DFT results

r2SCAN+rVV10 run on OSG (SiCOH) with a Si-CH2-Si to Si-O-Si ratio of 1:3 (Si32C16O48H32 cell), reaction Si-C + HF → Si-F + H-C of one molecule with one Si-C bond, one site picked for a low-lying product, d(Si–C) = 1.87 Å, attacked Si bound to 2 O + 2 C, leaving C to 2 H + 2 Si, ∠Si–C–X = 107°, 111°, 116° (remark: this method missed its lab check on reaction energies; the glass is a bond-switching model) finished: free energy of reaction (each gas at 1 bar, 25 °C) = -1.20 eV, free energy of reaction (each gas at 1 bar, 400 °C) = -0.65 eV, free energy of reaction (each gas at 1 bar, 900 °C) = 0.06 eV
r2SCAN+rVV10 run on FSG dielectric (SiOF) with [F] = 7 at.% (Si36F8O68), reaction Si-O + NH3 → Si-NH2 + H-O of one molecule with one Si-O bond, for one representative 1.62 Å Si–O bond, attacked Si coordinated by 4 O, leaving O by 2 Si, Si–O–Si angle 142° (remark: this method missed its lab check on reaction energies; the glass is a bond-switching model) finished: free energy of reaction (each gas at 1 bar, 25 °C) = 1.37 eV, free energy of reaction (each gas at 1 bar, 400 °C) = 1.98 eV, free energy of reaction (each gas at 1 bar, 900 °C) = 2.74 eV
r2SCAN+rVV10 run on glassy Hf2Si2O5N2, reaction Si-O + HF → Si-F + H-O of one molecule with one Si-O bond, at one 1.6 Å bond picked for a low transition state, with the attacked Si bonded to 3 O and 1 N, and the leaving O to 1 Si and 1 Hf at an angle of 137° to the bond (remark: this method missed its lab check on reaction energies; a learned potential made the glass; other bonds change too; the search is unsure in glasses with a metal; the attacked bond doesn't fully break) finished: free energy of reaction (each gas at 1 bar, 25 °C) = -0.36 eV, free energy of reaction (each gas at 1 bar, 400 °C) = 0.21 eV, free energy of reaction (each gas at 1 bar, 900 °C) = 0.95 eV
r2SCAN+rVV10 run on hydrogenated amorphous silicon carbide (a-SiC:H, 42 at.% H, Si40C44H60 cell), reaction Si-C + NH3 → Si-NH2 + H-C of one molecule with one Si-C bond, at one 1.92 Å Si–C bond selected for a low transition-state energy, attacked Si coordinated by 1 H and 3 C, leaving C by 4 Si at 82°, 110° and 130° to that bond (remark: this method missed its lab check on reaction energies; the glass is a bond-switching model; the molecule falls apart with no barrier) finished: free energy of reaction (each gas at 1 bar, 25 °C) = 0.06 eV, free energy of reaction (each gas at 1 bar, 400 °C) = 0.67 eV, free energy of reaction (each gas at 1 bar, 900 °C) = 1.44 eV
r2SCAN+rVV10 run on SiCO glass without hydrogen (carbon content 9 at.%, represented by Si42C10O64), reaction Si-C + H2O → Si-OH + H-C of one molecule with one Si-C bond, Si–C 1.89 Å, one bond taken as typical, target Si linked to 3 O and 1 C, outgoing C linked to 4 Si at 107°/114°/117° to the bond (remark: this method missed its lab check on reaction energies; the glass is a bond-switching model) finished: free energy of reaction (each gas at 1 bar, 25 °C) = 1.33 eV, free energy of reaction (each gas at 1 bar, 400 °C) = 1.99 eV, free energy of reaction (each gas at 1 bar, 900 °C) = 2.83 eV
r2SCAN+rVV10 run on porous methylated silica glass (SiCOH) containing two CH3 groups per three Si (modeled by Si27C18O45H54), reaction Si-O + HF → Si-F + H-O of one molecule with one Si-O bond, attack at Si bearing 3 O and 1 C, leaving O attached to 2 Si with a bond angle of 138°, at one 1.63 Å bond selected for a low-energy product (remark: this method missed its lab check on reaction energies; the glass is a bond-switching model) finished: free energy of reaction (each gas at 1 bar, 25 °C) = -0.17 eV, free energy of reaction (each gas at 1 bar, 400 °C) = 0.38 eV, free energy of reaction (each gas at 1 bar, 900 °C) = 1.08 eV
r2SCAN+rVV10 run on amorphous As2Se3, reaction As-Se + H2O → As-OH + H-Se of one molecule with one As-Se bond, at one 2.43 Å bond picked as typical, with the attacked As bonded to 3 Se, and the leaving Se to 2 As at an angle of 98° to the bond (remark: this method missed its lab check on reaction energies; a learned potential made the glass) finished: free energy of reaction (each gas at 1 bar, 25 °C) = 1.10 eV, free energy of reaction (each gas at 1 bar, 400 °C) = 1.63 eV, free energy of reaction (each gas at 1 bar, 900 °C) = 2.29 eV
r2SCAN+rVV10 run on Si28B24N54C8H10 model of amorphous SiBCN with 8 at.% hydrogen, reaction B-C + H2 → B-H + H-C of one molecule with one B-C bond, attack on B (linked to 2 N, 1 C) with C leaving (linked to 1 B, 3 Si, at 102°/110°/132° to the breaking bond), for one representative linkage of 1.61 Å (remark: this method missed its lab check on reaction energies; the glass is a bond-switching model; this glass's gap and easiest reactions may be those of defects) finished: free energy of reaction (each gas at 1 bar, 25 °C) = 0.81 eV, free energy of reaction (each gas at 1 bar, 400 °C) = 1.31 eV, free energy of reaction (each gas at 1 bar, 900 °C) = 1.99 eV